HSE03 gives Cr substituting for W in MnWN2 in P63/mmc (1 in 8) a largest spin moment on one atom of 3.990 μB.
r2SCAN gives Fe₂RbTe₃ in No. 20 a largest spin moment on one atom of 3.231 μB.